Simulation summary

We ran B3LYP-D4/C-PCM with no outer waters on the Ti(C4H3O6)(OH)3(H2O)²⁻ ion in water solution (distorted octahedral, singlet, ligand bound by 1 alcohol O and 1 carboxyl O, protonated at alcohol O; ligand, in any protonation state: L-tartrate) and found that its bond length from Ti to the ligand's alcohol O is 1.905 Å, its bond length r(Ti–O) to the ligand's carboxyl group is 2.114 angstrom, its shortest Ti–OH bond length is 1.872 angstrom, its max. titanium–hydroxide bond length r(Ti–OH) is 1.893 angstrom and its Ti–OH2 bond length is 2.335 angstrom.